Calculations on triclinic Mo1 Nb1 S6 W1 (space group P1) with optB86b-vdW (remark: doubtful: it includes the strain energy of another functional's geometry) yield an E_mix (ref. NbW2S6 and NbMo2S6, both Cm) of -1.078 meV/atom.